Crystal  Symmetry  Theory  Result
NbCrGe  P-62m  DFT (r2SCAN)  4p orbital population per Ge atom (occupied states) 3.0; Ge 4p-band center vs. EF (occupied states) -3.73 eV
Ta4NiAl  P4/mcc, No. 124  DFT (r2SCAN)  L* (CIELAB colour) 79; CIELAB a* 2; colour coordinate b* 3; CIELAB chroma C* 3